NiAs-type CuSn (P63/mmc)
functional: TASK
remark: not checked against measurements
AFS (sum of spin-up and spin-down): 33.1 Å⁻²
average Fermi velocity: 13.6 ×10⁵ m/s
N(EF): 0.289 states/(eV atom)

Al2CaZn2 (I4/mmm)
functional: LAK
remark: not checked against measurements
AFS (sum of spin-up and spin-down): 26.0 Å⁻²
average Fermi velocity: 9.93 ×10⁵ m/s
N(EF): 0.327 states/(eV atom)